First-principles data

C on O's site next to interstitial Cu in α-quartz SiO2 (space group P3221) (net spin 0 μB at charge +3 and 1 μB at charge +2, in a metastable form at charge +2) was studied in r²SCAN (remark: the same atoms are lower as another defect; a lower electronic state was found; the pair isn't bound at some charges; an unsure charge correction; one vibration describes it poorly; such values missed their lab check), where its Huang–Rhys S of the final charge state +3 after a vertical transition at the geometry of charge state +2 equals 64, its effective harmonic phonon energy of the q = +3 potential energy curve in the +3/+2 configuration coordinate diagram equals 15 meV, its Huang–Rhys S of the final charge state +2 after a vertical transition at the geometry of charge state +3 equals 60, its effective harmonic phonon energy of the q = +2 potential energy curve in the +3/+2 configuration coordinate diagram equals 19 meV and its emission FWHM at 0 K for electron capture in charge state +3 equals 0.55 eV. Within HSE, Se on O's site in bixbyite In2O3 (space group Ia-3) (net spin 0 μB at charge +6 and 1 μB at charge +5) (remark: it has rearranged away from the named sites; one charge is never the lowest (negative U); an unsure charge correction; one vibration describes it poorly; such values missed their lab check) is found to have a Huang–Rhys S of the final charge state +6 after a vertical transition at the geometry of charge state +5 of 44, an effective harmonic phonon energy of the q = +6 potential energy curve in the +6/+5 configuration coordinate diagram of 55 meV and an effective harmonic phonon energy of the q = +5 potential energy curve in the +6/+5 configuration coordinate diagram of 30 meV. A vacancy of Ge in α-quartz GeO2 (space group P3121) (net spin 0 μB at charge -2 and 1 μB at charge -3, in a metastable form at charge -2) was studied in r²SCAN (remark: a lower electronic state was found; one charge is never the lowest (negative U); an unsure charge correction; one vibration describes it poorly; from an extrapolated curve; such values missed their lab check), where its Huang–Rhys S of the final charge state -3 after a vertical transition at the geometry of charge state -2 equals 130. An Al vacancy defect in rhombohedral LaAlO3 (overall spin moment 0 μB when the defect charge is -1, 1 μB when it is -2) was studied in HSE (remark: one charge is never the lowest (negative U); one vibration describes it poorly; from an extrapolated curve; such values missed their lab check), where its Huang–Rhys S of the final charge state -1 after a vertical transition at the geometry of charge state -2 equals 24 and its Huang–Rhys S of the final charge state -2 after a vertical transition at the geometry of charge state -1 equals 120. N in an interstitial position in Hf1 O4 Zr1 (space group Pc) (total magnetic moment 0 μB for q = +3 and 1 μB for q = +2, metastable configuration at q = +2) was studied in HISS (remark: one vibration describes it poorly; such values missed their lab check), where its Huang–Rhys S of the final charge state +3 after a vertical transition at the geometry of charge state +2 equals 36, its effective harmonic phonon energy of the q = +3 potential energy curve in the +3/+2 configuration coordinate diagram equals 61 meV, its Huang–Rhys S of the final charge state +2 after a vertical transition at the geometry of charge state +3 equals 97 and its effective harmonic phonon energy of the q = +2 potential energy curve in the +3/+2 configuration coordinate diagram equals 40 meV. A Ga vacancy defect next to a P-for-N substitution in wurtzite GaN (overall spin moment 1 μB when the defect charge is 0, 0 μB when it is -1) was studied in HISS (remark: the same atoms are lower as another defect; it has rearranged away from the named sites; one vibration describes it poorly; such values missed their lab check), where its Huang–Rhys S of the final charge state 0 after a vertical transition at the geometry of charge state -1 equals 50, its effective harmonic phonon energy of the q = 0 potential energy curve in the 0/-1 configuration coordinate diagram equals 44 meV, its Huang–Rhys S of the final charge state -1 after a vertical transition at the geometry of charge state 0 equals 33 and its effective harmonic phonon energy of the q = -1 potential energy curve in the 0/-1 configuration coordinate diagram equals 32 meV. Within DD-r2SCAN, Mn on Hf's site in HfSiO4 (space group I41/amd) (net spin 5 μB at charge +2 and 4 μB at charge +1) (remark: the spin is unsure; one vibration describes it poorly; from an extrapolated curve; such values missed their lab check) is found to have a Huang–Rhys S of the final charge state +2 after a vertical transition at the geometry of charge state +1 of 53. Within HSE, a N-for-O substitution in anatase TiO2 (total magnetic moment 1 μB for q = +4 and 2 μB for q = +3, metastable configuration at q = +4) (remark: it has rearranged away from the named sites; one charge is never the lowest (negative U); one vibration describes it poorly; from an extrapolated curve; such values missed their lab check) is found to have a Huang–Rhys S of the final charge state +3 after a vertical transition at the geometry of charge state +4 of 100. Se on As's site next to a vacancy of As in zinc-blende GaAs (space group F-43m) (net spin 0 μB at charge 0 and 1 μB at charge -1) was studied in HSE (remark: one charge is never the lowest (negative U); the same atoms are lower as another defect; it has rearranged away from the named sites; one vibration describes it poorly; such values missed their lab check), where its Huang–Rhys S of the final charge state 0 after a vertical transition at the geometry of charge state -1 equals 53, its effective harmonic phonon energy of the q = 0 potential energy curve in the 0/-1 configuration coordinate diagram equals 11 meV, its Huang–Rhys S of the final charge state -1 after a vertical transition at the geometry of charge state 0 equals 81, its effective harmonic phonon energy of the q = -1 potential energy curve in the 0/-1 configuration coordinate diagram equals 9 meV and its full width at half maximum of the emission band at 0 K for hole capture at charge -1 equals 0.07 eV. Sb on Cd's site in zinc-blende CdTe (space group F-43m) (net spin 0 μB at charge +1 and 1 μB at charge 0) was studied in r²SCAN (remark: one vibration describes it poorly; from an extrapolated curve; such values missed their lab check), where its Huang–Rhys S of the final charge state 0 after a vertical transition at the geometry of charge state +1 equals 110. A Ga vacancy defect next to a N-for-O substitution in β-Ga2O3 (space group C2/m) (Ga site: 4-fold O coordination, mean distance 1.84 Å, O site: 3-fold Ga coordination, mean distance 1.87 Å, net moment 0 μB (q = -2) and 1 μB (q = -3)) was studied in HSE (remark: one charge is never the lowest (negative U); a lower electronic state was found; the pair isn't bound at some charges; one vibration describes it poorly; such values missed their lab check), where its Huang–Rhys S of the final charge state -2 after a vertical transition at the geometry of charge state -3 equals 34, its effective harmonic phonon energy of the q = -2 potential energy curve in the -2/-3 configuration coordinate diagram equals 63 meV and its effective harmonic phonon energy of the q = -3 potential energy curve in the -2/-3 configuration coordinate diagram equals 32 meV. A Ge-for-Y substitution in cubic Y2O3 (space group Ia-3) (6-fold O-coordinated Y site, mean distance 2.28 Å, total magnetic moment 0 μB for q = +1 and 1 μB for q = 0) was studied in r²SCAN (remark: one charge is never the lowest (negative U); one vibration describes it poorly; from an extrapolated curve; such values missed their lab check), where its Huang–Rhys S of the final charge state 0 after a vertical transition at the geometry of charge state +1 equals 57. H in an interstitial position in C-type Sc2O3 (overall spin moment 0 μB when the defect charge is +1, 1 μB when it is 0) was studied in DD-r2SCAN (remark: one charge is never the lowest (negative U); one vibration describes it poorly; from an extrapolated curve; such values missed their lab check), where its Huang–Rhys S of the final charge state 0 after a vertical transition at the geometry of charge state +1 equals 56. A N-for-O substitution in rutile SnO2 (space group P42/mnm) (total magnetic moment 1 μB for q = +4 and 2 μB for q = +3, metastable configuration at q = +4) was studied in HISS (remark: it has rearranged away from the named sites; the same atoms are lower as another defect; one charge is never the lowest (negative U); an unsure charge correction; one vibration describes it poorly; from an extrapolated curve; such values missed their lab check), where its Huang–Rhys S of the final charge state +4 after a vertical transition at the geometry of charge state +3 equals 39 and its Huang–Rhys S of the final charge state +3 after a vertical transition at the geometry of charge state +4 equals 150. H in an interstitial position next to a Ca-for-Al substitution in wurtzite AlN (total magnetic moment 0 μB for q = 0 and 1 μB for q = -1, metastable configuration at q = -1) was studied in HSE (remark: one charge is never the lowest (negative U); one vibration describes it poorly; from an extrapolated curve; such values missed their lab check), where its Huang–Rhys S of the final charge state -1 after a vertical transition at the geometry of charge state 0 equals 23. Within HISS, H in an interstitial position next to a F-for-O substitution in α-Al2O3 (space group R-3c) (total magnetic moment 0 μB for q = +2 and 1 μB for q = +1, metastable configuration at q = +2) (remark: one charge is never the lowest (negative U); the pair isn't bound at some charges; one vibration describes it poorly; from an extrapolated curve; such values missed their lab check) is found to have a Huang–Rhys S of the final charge state +1 after a vertical transition at the geometry of charge state +2 of 61.